crystal; symmetry; method; remark; result
ordered In0.4Ga0.2Al0.4P; I-4m2; r²SCAN; -; calculated band gap 1.84 eV
ordered In0.5Ga0.5Te; P3m1; r²SCAN+D3(BJ); without LO-TO splitting; highest zone-center phonon frequency 248 cm-1